First-principles data

DFT (r2SCAN) predicts that IrNaO<sub>8</sub>S<sub>2</sub> in #12 has a calculated minimum vertical gap between the valence and conduction bands of 2.27 eV. DFT (r2SCAN) gives Cu<sub>3</sub>S<sub>4</sub>Ta in #215 a magnetization M of 0.00 μB per atom.